DFT results

- Si4As7N in R3: hybrid DFT (HSE06) formation energy 0.13 eV/atom
- HgPbS in P3m1: MS0 formation energy -0.23 eV/atom
- MgSn3Se2Te2 in R3m: DFT-PBEsol formation energy -0.50 eV/atom
- alane in Immm: SevenNet-l3i5 (machine-learned potential) (remark: doubtful: it includes the strain energy of another functional's geometry) formation energy 0.01 eV/atom [lab value: AlH3 (R-3c): formation enthalpy = -0.0296 eV/atom (298 K)]
- ordered Sn0.125Si0.875C in F-43m: DFT (r2SCAN) formation energy -0.15 eV/atom
- Hf2TaZr in Fm-3m: hybrid DFT (HSE06) (remark: doubtful: it includes the strain energy of another functional's geometry) formation energy 0.27 eV/atom
- SrY2F8 in C2/m: SCAN (remark: doubtful: it includes the strain energy of another functional's geometry) formation energy -4.43 eV/atom
- SnMgSe2 in R-3m: BEEF-vdW formation energy -0.80 eV/atom